Calculated properties

Calculations on an interstitial ruthenium atom (Ru(i)) in diamond cubic Si (charge 0, spin 1, about Td symmetry, nucleus: Si with 4 Si at 2.35 to 2.36 Å, 5.93 Å from the atom with the most spin, mean of 12 alike) with HSE yield a net spin on the atom (in its Voronoi cell) of 0.004 electrons and a net p spin on the atom (in its PAW sphere) of 0.001 electrons.